Compound  Space group  Method  Remark  Result
MnSb$_{2}$N$_{4}$H$_{8}$S$_{4}$  C2/c, #15  r2SCAN+rVV10  -  largest spin moment within a sphere 4.22 μB; mean spin splitting in the top 1 eV of filled states 0.015 eV; mean spin splitting in the bottom 1 eV of empty states 0.024 eV; best other order less best altermagnet -0.1 meV per magnetic atom
NbSrTeO$_{6}$  P-31c, #163  r²SCAN  -  volume 14.8 Å³ per atom
Pd$_{8}$TaTi$_{2}$  C2/m, #12  r²SCAN  -  volume 15.1 Å³ per atom
ZnPd$_{7}$Ba$_{2}$P$_{3}$  I-4m2, #119  r²SCAN  -  permittivity at 633 nm (ε1) 0.91; permittivity at 633 nm (ε2) 15
Ca3Zn4Si4  Immm  r²SCAN  -  mean Bader charge (Ca) 1.40 e; mean Bader charge (Zn) -0.17 e; mean Bader charge (Si) -0.88 e
CaNiRh2B  P4/mmm  r²SCAN  -  nearest neighbours (Ni–B) 1.99 Å; nearest neighbours (Rh–B) 2.09 Å; nearest neighbours (Ca–Rh) 2.88 Å
SrPd4Ga8  I4/mmm  r²SCAN  -  resistivity times mean free path along worst axis 24.1 ×10⁻¹⁶ Ω m²
Al$_{6}$Cu$_{4}$Sr  P-6m2, #187  r²SCAN  -  mean Bader charge (Sr) 1.28 e; mean Bader charge (Cu) -2.05 e; mean Bader charge (Al) 1.15 e
Zn$_{3}$Mg$_{4}$Sb$_{2}$O$_{12}$  C2/c, #15  r²SCAN  -  electron mass (at 19° from [101]) 0.33 m_e; electron mass (across that direction) 0.32 m_e
Ga$_{2}$MgGeN$_{4}$  I-42m, #121  r2SCAN shifted to the HSE06 gap  -  onset of direct absorption at 1 per μm 3.48 eV; calculated onset above band gap 0.05 eV; onset of direct absorption at 10 per μm 4.35 eV; direct absorption at 589 nm 0.00 per μm; efficiency of an ideal solar cell 0.5 μm thick by direct absorption 1.4 %
Tb$_{2}$SmRb$_{3}$S$_{6}$  C2/m, #12  HSE  4f levels left out  calculated least direct gap 3.54 eV
CrRh5Ga4  Pmmm  r²SCAN  -  electrons per atom (filled shells, Ga 4p) 2.1; band centre from the Fermi level (filled shells, Ga 4p) -4.73 eV
In$_{2}$BaAs$_{2}$  R-3m, #166  r2SCAN+rVV10  -  mean Bader basin volume (Ba) 27.4 Å³; mean Bader basin volume (In) 27.1 Å³; mean Bader basin volume (As) 33.8 Å³
InNiTi$_{4}$N$_{2}$  P-6m2, #187  r²SCAN  -  field gradient Vzz (Ni) 0.43 ×10²¹ V/m²; field gradient's asymmetry (Ni) 0.00; quadrupole coupling size (Ni) 1.68 MHz; highest NQR line (Ni) 0.840 MHz; field gradient Vzz (In) -20.5 ×10²¹ V/m²; field gradient's asymmetry (In) 0.00
Ir$_{2}$AgS$_{4}$  Fd-3m, #227  r²SCAN  -  absorption of a small sphere in water (400 to 700 nm) 6.7 μm²/μm³; absorption of a small sphere in water (700 to 1350 nm) 7.8 μm²/μm³
PaHf2Se6  C2/m  r2SCAN+rVV10  -  magnetisation 0.043 T; spin polarisation at Fermi level 54 %
Ca6In2ON  Fm-3m  r²SCAN  -  hydrostatic bulk modulus 53.0 GPa
C$_{22}$H$_{14}$Br$_{2}$F$_{4}$N$_{6}$O$_{2}$Zn  C2, #5  r2SCAN+rVV10  -  hole mass (along b) 5.1 m_e; hole mass (at 2° from a) 28 m_e
RhHf$_{4}$N$_{2}$  Cmcm, #63  r²SCAN  -  plasma frequency 3.55 eV; rms Fermi velocity 4.31 ×10⁵ m/s; resistivity times mean free path 17.9 ×10⁻¹⁶ Ω m²; lowest plasma frequency 2.12 eV; highest plasma frequency 4.60 eV; resistivity times mean free path along best axis 11.1 ×10⁻¹⁶ Ω m²
In$_{7}$AuBa$_{2}$  P4mm, #99  r²SCAN  -  mean Bader basin volume (Ba) 29.4 Å³; mean Bader basin volume (Au) 30.5 Å³; mean Bader basin volume (In) 28.7 Å³
CrSb$_{2}$F  I4/mmm, #139  r²SCAN  -  states at Fermi level with spin-orbit coupling 0.21 per eV per atom
AgMg$_{2}$Ca  P4/nmm, #129  r²SCAN  -  mean Bader charge (Ca) 1.34 e; mean Bader charge (Mg) 0.67 e; mean Bader charge (Ag) -2.68 e
RuKTeO$_{6}$  P312, #149  r²SCAN  -  electron effective mass 2.80 electron masses
PbCa  P4/mmm, #123  r²SCAN  -  mean Bader basin volume (Ca) 15.8 Å³; mean Bader basin volume (Pb) 43.0 Å³